DFT results

parallel-plate capacitor of wurtzite-type AlN(0001) with both Pd(001) plates grounded, single-domain film of 8 cation layers, abrupt interfaces, fcc-Pd coherently strained to the film; TASK on r2SCAN+rVV10 geometries (remark: not checked against measurements); out-of-plane electric field E_film (negative if opposed to the polarization P) -3.1 MV/cm
a shorted capacitor of polar (Pca21) HfO2 (001) between W(110) electrodes, 10 cation planes thick, bcc W strained to fit the film, abrupt single-domain model, polarization counted from cubic fluorite; LDA on r2SCAN+rVV10 geometries (remark: not checked against measurements); out-of-plane electric field E_film (negative if opposed to the polarization P) 1.9 MV/cm
shorted parallel-plate capacitor made of (0001)-oriented WZ Zn0.67Mg0.33O and (001)-oriented, iridium-terminated IrAl electrodes, 8 cation monolayers, alloy ordered with zigzag chains of the minor cation, misfit taken up by straining the CsCl-type IrAl, atomically abrupt interfaces, no domain walls; PBEsol on r2SCAN+rVV10 geometries (remark: not checked against measurements; the electrode is strained by up to 6.2%; a band edge is near the Fermi level in r2SCAN+rVV10, so carriers may spill into the film); out-of-plane electric field E_film (negative if opposed to the polarization P) 4.0 MV/cm
short-circuited TiN(111)/Hf0.5Zr0.5O2(001)/TiN(111) capacitor with a polar Pca2_1 film and Ti-terminated electrodes, 8 cation planes thick, ordered alloy, rock-salt TiN strained to fit the film, abrupt single-domain model, polarization counted from cubic fluorite, with 1/2 O added and 1/2 H added for each outermost cation at its top interface, polarized toward the top interface; PBEsol on r2SCAN+rVV10 geometries (remark: not checked against measurements); out-of-plane electric field E_film (negative if opposed to the polarization P) 0.7 MV/cm
MFM capacitor at 0 V (ferroelectric: tetragonal P4mm KNbO3 (001), both electrodes: Rh (001)), 16 cation planes from NbO2 at the bottom to KO at the top, Rh (fcc) strained to the film's in-plane cell, sharp-interface monodomain model, P directed bottom to top after flipping spontaneously; r2SCAN+rVV10 (remark: not checked against measurements; a band edge is near the Fermi level in r2SCAN+rVV10, so carriers may spill into the film); out-of-plane electric field E_film (negative if opposed to the polarization P) -0.3 MV/cm
MFM capacitor at 0 V (ferroelectric: tetragonal P4mm BaTiO3 (001), both electrodes: Pt (001)), BaO-terminated film, 17 cation planes, fcc Pt electrodes clamped to the film lattice, abrupt monodomain model, top interface with a full layer of Pb on the outermost cation sites, polarization pointing into the top interface; PBEsol on r2SCAN+rVV10 geometries (remark: not checked against measurements); out-of-plane electric field E_film (negative if opposed to the polarization P) -0.3 MV/cm
shorted parallel-plate capacitor made of (0001)-oriented WZ Al0.86Sc0.14N and (111)-oriented, tantalum-terminated TaN electrodes, 8-cation-plane alloy slab with ordered zigzag chains of the minor cation, TaN in the NaCl structure epitaxially strained to the slab, atomically abrupt contacts, no domain walls; r2SCAN+rVV10 (remark: not checked against measurements; an electrode reconstructed); out-of-plane electric field E_film (negative if opposed to the polarization P) 1.0 MV/cm
orthorhombic (Pca2_1) Hf0.5Zr0.5O2(001) ferroelectric capacitor with W(110) electrodes at zero bias, 8 cation planes thick, ordered alloy, bcc W strained to fit the film, abrupt single-domain model, polarization counted from cubic fluorite, with Sr in place of all the outermost cations and 1 O removed for each outermost cation at its top interface, polarized toward the top interface; r2SCAN+rVV10 (remark: not checked against measurements; the film became distorted at an interface); out-of-plane electric field E_film (negative if opposed to the polarization P) 3.7 MV/cm